First-principles data

According to DFT (r2SCAN), HfZr₄BN₄ (Cm, #8) has a ρ of 8.151 g cm⁻³, a ⟨dNN⟩ of 2.289 angstrom, an a of 10.38 angstrom, a unit-cell edge length b of 4.615 angstrom, a lattice parameter c of 7.338 angstrom and an interaxial angle β in the conventional cell of 135.0 °. According to DFT (r2SCAN), Sc₂Cu₂Al₂InSn (Cmmm, #65) has a ρ of 5.891 g cm⁻³, a ⟨dNN⟩ of 2.895 angstrom, an average distance from Sn to its 12 nearest neighbors of 2.949 angstrom and an average distance from In to its 12 nearest neighbors of 2.910 angstrom. According to r2SCAN+D3(BJ), HfZr₂S₂Te₂Se₂ (Cm, #8) has a ρ of 5.821 g cm⁻³, a ⟨dNN⟩ of 2.649 angstrom, an a of 14.40 angstrom, a unit-cell edge length b of 3.772 angstrom, a lattice parameter c of 9.211 angstrom and an interaxial angle β in the conventional cell of 107.2 °. According to DFT (r2SCAN), Ba₃Ni₂RuIr₃As₆ (F222, #22) has a ρ of 8.691 g cm⁻³, a ⟨dNN⟩ of 2.608 angstrom, an a of 5.813 angstrom, a unit-cell edge length b of 12.82 angstrom, a lattice parameter c of 16.98 angstrom and an average distance from Ru to its 4 nearest neighbors of 2.437 angstrom. At the r2SCAN+rVV10 level, MnAsSeS₃ (P1̄, #2) shows a ρ of 4.200 g cm⁻³, a ⟨dNN⟩ of 2.365 angstrom, an a of 6.135 angstrom, a unit-cell edge length b of 6.879 angstrom, a lattice parameter c of 6.930 angstrom and an average distance from Se to its 3 nearest neighbors of 2.484 angstrom.